{"compound": "lanthanum ruthenium zinc carbide (LaRu2Zn2C)", "space_group": "P4/mmm", "method": "r²SCAN", "unsigned quadrupole coupling constant (QCC) of Ru [MHz]": 97.9, "highest Ru NQR frequency [MHz]": 28.4, "Zn-site V_zz [×10²¹ V/m²]": -4.94, "η_Q(Zn)": 0.00, "unsigned quadrupole coupling constant (QCC) of Zn [MHz]": 14.6, "highest Zn NQR frequency [MHz]": 4.37}
{"compound": "TiPd4Pt intermetallic", "space_group": "C2/m", "method": "r²SCAN", "width of the photon-energy range with hyperbolic dispersion [eV]": 0.00, "mean ε2 over 800–2500 nm (interband only, no Drude term)": 55}
{"compound": "strontium nickel oxide (Sr2NiO4)", "space_group": "Fd-3m", "method": "r²SCAN+U", "electronic DOS at the Fermi energy [per eV per atom]": 0.49}
{"compound": "Sn2OBrF", "space_group": "Cmme", "method": "r²SCAN", "average electron effective mass [m₀]": 0.35}
{"compound": "Ti2Pd4Au3 intermetallic", "space_group": "C2/m", "method": "r²SCAN", "Ti 3d partial density of states at the Fermi level per eV per Ti atom": 1.16, "Pd 4d partial density of states at the Fermi level per eV per Pd atom": 0.20, "Au 5d partial density of states at the Fermi level per eV per Au atom": 0.090}
{"compound": "potassium copper cobalt fluoride (K2CuCoF6)", "space_group": "P4/mmm", "method": "HSE06", "computed E_g [eV]": 2.5}
{"compound": "quadruple perovskite Al4Mn3YO12", "method": "r²SCAN+U", "η_Q(Al)": 0.00, "unsigned quadrupole coupling constant (QCC) of Al [MHz]": 0.396, "highest Al NQR frequency [MHz]": 0.119, "O-site V_zz [×10²¹ V/m²]": -3.99, "η_Q(O)": 0.54, "unsigned quadrupole coupling constant (QCC) of O [MHz]": 2.47}
{"compound": "CaPt2In2", "space_group": "P21/m", "method": "r²SCAN", "interband contribution to ε_2 at 0.5 eV": 59, "interband contribution to ε_2 at 0.75 eV": 45, "interband contribution to ε_2 at 1 eV": 35, "interband contribution to ε_2 at 1.25 eV": 27, "interband contribution to ε_2 at 1.5 eV": 21, "interband contribution to ε_2 at 2 eV": 16}
{"compound": "CuAu5Ga2 intermetallic", "space_group": "Pbam", "method": "r²SCAN", "Ga 4p orbital occupancy per atom": 2.4, "band center ε_4p − E_F of occupied Ga states [eV]": -4.15}
{"compound": "Sr2AgP2O8", "space_group": "C2/m", "method": "r²SCAN", "Ag-site V_zz [×10²¹ V/m²]": 5.40, "η_Q(Ag)": 0.76, "Sr-site V_zz [×10²¹ V/m²]": 5.55, "η_Q(Sr)": 0.80, "unsigned quadrupole coupling constant (QCC) of Sr [MHz]": 40.9, "highest Sr NQR frequency [MHz]": 6.46}
{"compound": "yttrium scandium iridium silicide (Y3Sc3IrSi2)", "space_group": "P-62m", "system": "Mössbauer signal from 193Ir nuclei", "method": "r²SCAN", "Ir IS vs. Ir metal [mm/s]": 2.30}
{"compound": "ytterbium tin fluoride (YbSnF6)", "space_group": "R-3", "method": "r²SCAN", "unscreened plasma frequency [eV]": 0.78, "Fermi velocity v_F (rms) [×10⁵ m/s]": 0.87, "bulk resistivity × electron mean free path [×10⁻¹⁶ Ω m²]": 112, "smallest intraband plasma frequency [eV]": 0.69, "largest principal value of ω_p [eV]": 0.82, "electrical resistivity times electron mean free path (ρ·λ) for transport along the best axis [×10⁻¹⁶ Ω m²]": 108}
{"compound": "SrPtP2O8", "space_group": "C2/m", "method": "r²SCAN", "average atomic basin volume of strontium from Bader analysis [Å^3]": 17.6, "average atomic basin volume of platinum from Bader analysis [Å^3]": 12.0, "average atomic basin volume of phosphorus from Bader analysis [Å^3]": 2.9, "average atomic basin volume of oxygen from Bader analysis [Å^3]": 14.5}
{"compound": "C12H14AgF6N6P", "space_group": "C2/c", "method": "r²SCAN+rVV10", "m_h* along a [m₀]": 2.1, "m_h* (∥ b) [m₀]": 12}
{"compound": "Ca3IBr5", "space_group": "Cmmm", "method": "r²SCAN+rVV10", "I 5p orbital occupancy per atom": 5.7, "centroid of the occupied I 5p PDOS (E_VBM = 0) [eV]": -0.90, "Br 4p orbital occupancy per atom": 5.8, "centroid of the occupied Br 4p PDOS (E_VBM = 0) [eV]": -1.78}
{"compound": "Rh2ZnIn2", "space_group": "Immm", "method": "r²SCAN", "width of the photon-energy range with hyperbolic dispersion [eV]": 0.00, "mean ε2 over 800–2500 nm (interband only, no Drude term)": 24}